First-principles data

Nb at the W position (Nb_{W}) in Hf1 O8 W2 (space group P2_13) (on the 4a site, fractional coordinates 0.85, 0.85, 0.85) was studied in r2SCAN with HSE06 band edges (remark: further charges may be stable), where its zero-phonon transition energy for electron capture by the q = 0 defect equals 3.99 eV, its Franck-Condon shift dFC for capture of an electron by a center of charge 0 equals 1.16 eV, its average phonon energy for electron capture in charge state 0 equals 79 meV, its S (Huang–Rhys, lower bound) for e⁻ capture at q = 0 equals 14.7, its classical energy barrier to non-radiative electron capture by the defect in charge state 0 equals 1.71 eV and its PL peak position for radiative electron capture by the 0 charge state equals 2.82 eV.
Within r2SCAN with HSE06 band edges, a native O interstitial (O_{i}) in In4 O9 Sc2 (space group P-3c1) is found to have a 0–0 transition energy for hole capture starting from charge state -2 of 2.43 eV, a reorganization energy for hole capture by the q = -2 defect of 1.11 eV, a mean phonon energy ħω for hole capture at q = -2 of 37 meV, a lower-bound estimate of the Huang–Rhys parameter S for hole trapping in charge state -2 of 30.0, a classical nonradiative hole-trapping barrier (defect charge -2 before capture) of 0.39 eV and a peak emission energy Eem for hole capture at charge -2 (if radiative) of 1.32 eV.